{"compound": "In₂Sb₂Te₃Se₃", "system": "sheet", "method": "LDA", "remark": "doubtful: it includes the strain energy of another functional's geometry", "mixing energy relative to isostructural InSbTe₃ and InSbSe₃ sheets [meV per atom]": 20.65}